First-principles data

[r²SCAN+rVV10] Ba2CaSb2 (space group P2_1/c, #14): valence-band separation E_v1 − E_v2 = 0.00 eV
[DFT (r2SCAN)] zinc orthotellurate (space group C2/c, #15): b-axis electron effective mass = 0.26 mₑ, conduction-band effective mass normal to that direction = 0.27 mₑ
[DFT (r2SCAN)] Pd2Cu2Ag7 (space group C2/m): ⟨V_Bader⟩(Pd) = 16.6 Å^3, ⟨V_Bader⟩(Cu) = 12.6 Å^3, ⟨V_Bader⟩(Ag) = 17.3 Å^3
[DFT (r2SCAN)] Yb2Ni7 (space group R-3m, #166): mean Bader effective charge Q_B of Yb = 1.39 e, mean Bader effective charge Q_B of Ni = -0.40 e
[DFT (r2SCAN)] HgCdGeO4 (space group Cmcm, #63): r2SCAN gap without SOC = 1.24 eV
[DFT (r2SCAN)] TiZn2 (space group Fd-3m): titanium 3d density of states at the Fermi energy per eV per titanium atom = 0.84, zinc 3d density of states at the Fermi energy per eV per zinc atom = 0.012
[DFT (r2SCAN)] Cs3TmF6 (space group P-1, #2): volume = 23 Å³ per atom
[DFT (r2SCAN)] Y2MgAg4Al3 (space group P-4m2, #115): spectral reflectance R(λ) at 450 nm = 42 %, spectral reflectance R(λ) at 550 nm = 46 %, spectral reflectance R(λ) at 633 nm = 67 %, spectral reflectance R(λ) at 650 nm = 70 %